DFT results

Within r2SCAN, V_O with 2 added F near the a-La2O3/a-SiO2 interface (d_int = 1.8 Å (in a-La2O3, from interface #1)) (remark: one site in one model; a metastable level in HSE06; includes a wider rearrangement of the stack; involves a charge at which the stack's own anions bond to each other; the same calculation in HSE06 missed its lab check) is found to have a trap energy E_T − E_V for the +2/+1 transition, with respect to the a-La2O3 valence band of 1.11 eV.

hydrogen interstitial near the heterointerface of an amorphous La2O3 film on amorphous HfO2 (depth of 2.6 Å in amorphous HfO2 from interface 1, 1 O neighbor(s) in charge state +1, 1 Hf and 2 La neighbor(s) in charge state -1) was studied in TASK (remark: one site in one model; a metastable level in HSE06; the H stays a proton, with its electrons on the stack's own atoms; not converged with the cell's size; a charge may be bound only by the small cell; the same calculation in HSE06 missed its lab check), where its trap energy E_T − E_V for the +1/0 transition, with respect to the a-La2O3 valence band equals 3.90 eV.